Simulation summary

Ir(CH₂CHCH₂)₃/Al(N(CH₃)₂)3/H₂ thermal ALD process for IrAl on Al/Ir-terminated IrAl(110), doses: 10 Pa for 2 s then 100 Pa for 10 s then 100 Pa for 10 s, with 5 s purges; a mean-field microkinetic model on rev-vdW-DF2 (worse than guessing on published processes) (remark: this model missed its lab check; the model has no sink for the precursor's carbon, so any that stays limits growth; self-limited growth, off the film's composition); net Al growth per cycle (300 °C) 1.9 atoms/nm²; net Ir growth per cycle (300 °C) 1.2 atoms/nm²; net Al growth per cycle (400 °C) 3.5 atoms/nm²; net Ir growth per cycle (400 °C) 0.74 atoms/nm²
slab of Si(111) whose top-layer atoms are each capped with one H, etch step (*Si)SiCl3 + H2O(g) → *SiH + SiCl3(OH)(g) (H2O breaking the last Si-Si back bond), 1.15 nm² cell; RPBE//r2SCAN+rVV10 (remark: not checked against measurements); adsorption energy before reaction (negative if bound) 0.07 eV; reaction energy (from the separated reactants to the separated products) -1.05 eV; reaction energy (from the separated reactants to the adsorbed products, before desorption) -0.92 eV; desorption energy of the gaseous product -0.13 eV
the gas-phase reaction Si(CH3)3(N(CH3)2) + SiH3NHSiH3 → Si(CH3)3(N(SiH3)2) + HN(CH3)2, second reactant: a molecular model of an imide bridge; surface modeled: silicon nitride; ωB97M-V//ωB97X-D3(BJ) (remark: not checked against measurements); activation enthalpy at 298 K (from separated reactants, singlet path) 99.0 kJ/mol
transition state in the aqueous oxidation of the Si-Si bond of SiH(GeH3)(SiH3)-SiH3 (a cluster model of SiGe) by peracetic acid, 3 further explicit waters, etchant at 1 mol/L, one-step oxidation; at this point: 2 Si-O bonds form, Si-Si breaks, O-O breaks and 4 H transfers; ωB97M-V/SMD//B3LYP-D4; Si-Si Wiberg bond order (bond to the leaving group) 0.75; intrinsic atomic orbital charge on the central Si 0.02 e; intrinsic atomic orbital charge on the leaving Si 0.64 e; Si-O Wiberg bond order (forming bond) 0.14
EtOH adsorbed on dried amorphous SiO2, with strained, exposed Si and 1.4 free OH per nm², coverage 0.69 per nm², intact; RPA@PBEsol//r2SCAN+rVV10 (remark: the same calculation in CCSD(T)-corrected RPA+rSE missed its lab check; one small patch, and a learned potential made the glass; the surface is metastable, as it has a lower form); adsorption energy (negative if bound) -1.31 eV
F on O's site in amorphous In-Ga oxide (In:Ga = 3:1), at an O site originally bonded to Ga at 1.85 Å, In at 2.17 Å, In at 2.31 Å, In at 2.32 Å, Fermi level at the conduction band minimum, against ½F2 and ½O2; DD-PBE0 (remark: a learned potential made the glass; not checked against measurements; one site in one model); formation energy (charge +1) -0.33 eV
the gas-phase dissociation Ga(OEt)⁺ → Ga⁺ + OEt; ωB97M-V//ωB97X-D3(BJ) (remark: not checked against measurements; a structure keeps a stray imaginary mode); dissociation energy at 0 K 1.11 eV
neutral Ne atom interacting with a neutral Kr atom in vacuum, lowest electronic state found, head-on collision, by centre-of-mass energy; scalar-relativistic ωB97M-V (remark: the same calculation in r2SCAN missed its lab check on noble gases' repulsion below 80 eV); distance of closest approach (at 1000 eV) 0.4517 Å; distance of closest approach (at 3000 eV) 0.2956 Å